Task: estimate the transition-state theory on HSE06-D3(BJ)//r2SCAN+rVV10 result for the reaction O-H* + Mo(C6H6)2 → O-Mo(C6H6)(C6H6·H)* at a full inhibitor layer of acetic acid (bound by AcOH + OH* → C2H3O2* + H2O; 3.4 per nm²), less one molecule per cell, on amorphous SiO2 film surface with an areal OH density of 4.1/nm² (1.45 nm² slab cell, gas phase at 10 Pa) (remark: not checked against measurements; an unconfirmed saddle; one patch of a glass that a learned potential made; the slab has a lower form; with estimated vibrations).
Answer: log k (base 10, k in s⁻¹) for the surface reaction from the adsorbed state at 250 °C -4.7

Task: estimate the transition-state theory on optB88-vdW//r2SCAN+rVV10 result for the reaction WCl5 → WCl4* + Cl* at a full inhibitor layer of butanethiol (bound by BuSH → C4H9S* + ½ H2; 5.6 per nm²) on clean TiN(100) (1.78 nm² slab cell, gas phase at 10 Pa) (remark: not checked against measurements; from a constrained structure, not a true saddle; the inhibitors move aside, over an unknown barrier; the reference layer relaxed to a lower form; the top may be a constrained point on the way into the layer; with estimated vibrations).
Answer: log k (base 10, k in s⁻¹) for the surface reaction from the adsorbed state at 400 °C -8.5

Q: What does transition-state theory on HSE06-D3(BJ)//r2SCAN+rVV10 give for the reaction C6H6N* + H2 → aniline + H* at a full inhibitor layer of aniline (bound by aniline + OH* → C6H6N* + H2O; 2.3 per nm²) on hydroxylated m-ZrO2(-111), bridging OH coverage 4.5 nm⁻² (1.33 nm² slab cell, gas phase at 10 Pa) (remark: r2SCAN+rVV10 missed its lab check on layers' densities and losses; with estimated vibrations)?
A: The log k (base 10, k in s⁻¹) for the surface reaction from the adsorbed state at 250 °C is 2.6.

Q: What does transition-state theory on rev-vdW-DF2//r2SCAN+rVV10 give for the reaction [C2H3O2]H* + Ru(EtCp)2 → [C2H3O2]Ru(EtCp)* + EtCpH (Ru(EtCp)2 = bis(ethylcyclopentadienyl)ruthenium) at a full inhibitor layer of acetic acid (bound by AcOH + OH* → C2H3O2* + H2O; 3.9 per nm²), less one molecule per cell, on amorphous Ta2O5 film surface with an areal OH density of 4.7/nm² (1.27 nm² slab cell, gas phase at 10 Pa) (remark: not checked against measurements; from a constrained structure, not a true saddle; one patch of a glass that a learned potential made; the slab has a lower form; with estimated vibrations)?
A: The log k (base 10, k in s⁻¹) for the surface reaction from the adsorbed state at 250 °C is -8.9.

Task: estimate the transition-state theory on optB88-vdW//r2SCAN+rVV10 result for the reaction [C5H6O2]H* + Ru(dmpd)2 → [C5H6O2]Ru(dmpd)* + Hdmpd (Ru(dmpd)2 = bis(2,4-dimethylpentadienyl)ruthenium) at a full inhibitor layer of acetylacetone (enol) (bound by Hacac → C5H7O2* + ½ H2; 2.5 per nm²) on Ru (0001), bare (1.57 nm² slab cell, gas phase at 10 Pa) (remark: not checked against measurements; with estimated vibrations).
Answer: log k (base 10, k in s⁻¹) for the surface reaction from the adsorbed state at 250 °C -3.0

Task: estimate the transition-state theory on optB88-vdW//r2SCAN+rVV10 result for the reaction Mo(CO)6 → Mo(CO)5* + CO* at a full inhibitor layer of octylphosphonic acid (bound by OctPO3H2 → PC8H18O3* + ½ H2; 5.4 per nm²) on W (110), bare (1.48 nm² slab cell, gas phase at 10 Pa) (remark: not checked against measurements; from a constrained structure, not a true saddle; the inhibitors move aside, over an unknown barrier; with estimated vibrations).
Answer: log k (base 10, k in s⁻¹) for the surface reaction from the adsorbed state at 250 °C -81.7

Task: estimate the transition-state theory on HSE06-D3(BJ)//r2SCAN+rVV10 result for the reaction [C4H11N]* + HfCl4 → [C4H11N]·HfCl4* at a full inhibitor layer of butylamine (bound by BuNH2 → C4H11N*; 1.7 per nm²) on amorphous Si3N4 with 4.3 NH2 and 4.3 NH per nm² (1.16 nm² cell, gas at 10 Pa) (remark: not checked against measurements; an unconfirmed saddle; its edge-sharing tetrahedra may be unusually reactive; one patch of a glass that a learned potential made; the reference layer relaxed to a lower form; the slab has a lower form; with estimated vibrations).
Answer: log k (base 10, k in s⁻¹) for the surface reaction from the adsorbed state at 250 °C -3.4

Task: estimate the transition-state theory on rev-vdW-DF2//r2SCAN+rVV10 result for the reaction Mo(MeCp)(CO)2(NO) → Mo(MeCp)(CO)(NO)* + CO (Mo(MeCp)(CO)2(NO) = dicarbonyl(methylcyclopentadienyl)(nitrosyl)molybdenum) at a full inhibitor layer of (dimethylamino)trimethylsilane (bound by SiMe3(NMe2) + H* → SiC3H9* + C2H7N; 2.7 per nm²) on amorphous Al2O3 film surface with an areal OH density of 7.2/nm² (1.11 nm² slab cell, gas phase at 10 Pa) (remark: not checked against measurements; an unconfirmed saddle; one patch of a glass that a learned potential made; the slab has a lower form; with estimated vibrations).
Answer: log k (base 10, k in s⁻¹) for the surface reaction from the adsorbed state at 250 °C -16.3

Q: What does transition-state theory on optB88-vdW//r2SCAN+rVV10 give for the reaction [C5H4N]* + Mo(cht)(CO)3 → [C5H4N]Mo(cht)(CO)2* + CO (Mo(cht)(CO)3 = tricarbonyl(cycloheptatriene)molybdenum) at a full inhibitor layer of pyridine (bound by pyridine → C5H4N* + ½ H2; 4.6 per nm²) on Mo (110), bare (1.54 nm² slab cell, gas phase at 10 Pa) (remark: not checked against measurements; a higher saddle may lie on the way; from a constrained structure, not a true saddle; with estimated vibrations)?
A: The log k (base 10, k in s⁻¹) for the surface reaction from the adsorbed state at 250 °C is -36.0.

Task: estimate the transition-state theory on HSE06-D3(BJ)//r2SCAN+rVV10 result for the reaction MoCl5 → MoCl4* + Cl* at a full inhibitor layer of butanethiol (bound by BuSH + OH* → C4H9S* + H2O; 5.7 per nm²) on model of the native oxide film on cobalt, wurtzite CoO(0001) with bridging OH at a surface density of 5.7 nm⁻² (1.40 nm² slab cell, gas phase at 10 Pa) (remark: not checked against measurements; a higher saddle may lie on the way; a surface atom is drawn up, over an unknown barrier; from a constrained structure, not a true saddle; its electronic state is in doubt; the top may be a constrained point on the way into the layer; with estimated vibrations).
Answer: log k (base 10, k in s⁻¹) for the surface reaction from the adsorbed state at 400 °C -3.6

Q: What does transition-state theory on ωB97M-V//r2SCAN+rVV10 give for the reaction O-H* + MoO2(acac)2 → O-MoO(OH)(acac)2* (MoO2(acac)2 = bis(acetylacetonato)dioxomolybdenum) on a-WO3 with 4.1 OH/nm² (W native oxide model) (1.46 nm² slab cell, gas phase at 10 Pa) (remark: r2SCAN+rVV10 missed its lab check on sticking probabilities; a lower path may exist; one patch of a glass that a learned potential made; with estimated vibrations)?
A: The log k (base 10, k in s⁻¹) for the surface reaction from the adsorbed state at 250 °C is 3.0.

Task: estimate the transition-state theory on optB88-vdW//r2SCAN+rVV10 result for the reaction O-[C4H12NSi]* + HfCp(NMe2)3 → O-Hf(C5H5)(NMe2)2* + [C4H12NSi]NMe2 (HfCp(NMe2)3 = (cyclopentadienyl)tris(dimethylamido)hafnium) at a full inhibitor layer of bis(dimethylamino)dimethylsilane (bound by SiMe2(NMe2)2 + H* → SiC4H12N* + C2H7N; 1.7 per nm²) on amorphous HfO2 with 6.7 OH per nm² (1.19 nm² cell, gas at 10 Pa) (remark: not checked against measurements; a higher saddle may lie on the way; an unconfirmed saddle; one patch of a glass that a learned potential made; other bonds change too; with estimated vibrations).
Answer: log k (base 10, k in s⁻¹) for the surface reaction from the adsorbed state at 250 °C -11.5

Task: estimate the transition-state theory on optB88-vdW//r2SCAN+rVV10 result for the reaction HfCpCl3 → Hf(C5H5)Cl2* + Cl* (with one of the surface's OH pulled off it and onto the Hf, so that the unit has no bond to the surface; HfCpCl3 = trichloro(cyclopentadienyl)hafnium) on Cu2O(100) with 5.6 bridging OH per 100 Å² (model for the native oxide on copper) (1.43 nm² slab cell, gas phase at 10 Pa) (remark: r2SCAN+rVV10 missed its lab check on sticking probabilities; an approximate top, which may be no true saddle; includes a rearrangement of the surface; with estimated vibrations).
Answer: log k (base 10, k in s⁻¹) for the surface reaction from the adsorbed state at 250 °C 12.2

Task: estimate the transition-state theory on optB88-vdW//r2SCAN+rVV10 result for the reaction Ta(NMe2)5 → Ta(NMe2)4* + NMe2* (Ta(NMe2)5 = pentakis(dimethylamido)tantalum) at a full inhibitor layer of butanethiol (bound by BuSH → C4H9S* + ½ H2; 6.1 per nm²), less one molecule per cell, on Cu (111), bare (1.48 nm² slab cell, gas phase at 10 Pa) (remark: not checked against measurements; a surface atom is drawn up, over an unknown barrier; an unconfirmed saddle; with estimated vibrations).
Answer: log k (base 10, k in s⁻¹) for the surface reaction from the adsorbed state at 250 °C -8.9